At the r2SCAN level, bcc Mo Σ5 (310)[001] symmetrical tilt grain boundary with Li impurity (1 solute atom per 0.78 nm²) (remark: this method missed its lab check) shows an impurity segregation energy from substitutional solution in bulk molybdenum, energetically most favourable site (negative if bound) of -0.36 eV.